DFT results

Within optB88-vdW, a neutral Ge vacancy (4-fold site) in Ba2Pt4NiGe3 (space group P-4m2) (30-atom cell) is found to have a DOS within ~0.4 eV of EF of 0.697 states/eV per atom.

Within PBEsol, the (110) surface of MgZrRhIn (space group F-43m) (9.3 Å film) is found to have an E_surf of 1.54 J m-2.

Within r²SCAN+SOC, a (1 0 0)-oriented Zr3S surface (space group I-4) (slab thickness = 10.7 Å) is found to have a DOS within ~0.2 eV of EF of 0.967 states/eV per atom.

a (0 1 0)-oriented TiRu6Al5 surface (space group Cmmm) (slab thickness = 19.0 Å) was studied in r2SCAN, where its E_surf equals 2.41 J m-2.

Ba4PBr5 (space group Immm) was studied in DD-r²SCANH, where its calculated electronic band gap equals 3.23 eV.

Within PBEsol, ordered Cd0.5Hg0.5S0.75Se0.25 (space group Pm) is found to have a bulk modulus B of 58 GPa.

Within vdW-DF2, a neutral calcium vacancy (VCa) (8-fold site) in Ca3MgAg2 (space group P4/mmm) (24-atom cell, chemical potentials of the pure elements) (remark: doubtful: it includes the strain energy of another functional's geometry) is found to have an E_form of 1.36 eV.

The (110) surface of Ag2SiAs2 (space group I-42d) (9.6 Å film) was studied in LDA (remark: doubtful: it includes the strain energy of another functional's geometry), where its E_surf equals 0.60 J m-2.

Within SevenNet-0+D3(BJ) (machine-learned potential), P substituting for O (4-fold site) in orthorhombic LaScO3 (space group Pnma) (1 in 24) is found to have a substitutional energy of 6.75 eV.

Within HSE06, a neutral germanium vacancy (VGe) (site 3 of 3) in ordered Sn0.25Ge0.75Se0.25Te0.75 (space group R3m) (calculated in a cell of 32 atoms) is found to have a calculated largest energy gap near the Fermi level of 0.615 eV and a calculated HOMO-LUMO gap of 0.000 eV.

Within PBEsol, a (1 1 0)-oriented SrCaAuAg surface (space group F-43m) (slab thickness = 7.9 Å) is found to have a mean nearest-neighbor separation of 3.091 Å, a z_max − z_min of the slab's atomic positions of 5.515 Å and a minimum interatomic distance of 2.994 Å.

Within SevenNet-0 (machine-learned potential), a neutral hydrogen vacancy (VH) in Cu2PtC6N8H6 (space group P-3m1) (69-atom cell, chemical potentials of the pure elements) (remark: doubtful: it includes the strain energy of another functional's geometry) is found to have an E_form of 2.25 eV.

Within PBEsol, Cu substituting for Co in BaCoGa4 (space group Pmma) (1 in 4) is found to have a DOS within ~0.4 eV of EF of 0.402 states/eV per atom.

YInI6 (space group C2) was studied in PET-OMAD-S+D3(BJ) (machine-learned potential), where its lowest optical phonon frequency at Γ (imaginary shown as negative) equals 39.00 cm⁻¹.

Within PBEsol, VWAl (space group P3m1) is found to have a bulk modulus B of 207 GPa.

Within PBEsol, Sr3Ir2Ga4 (space group C2/m) is found to have an E_form of -0.46 eV per atom.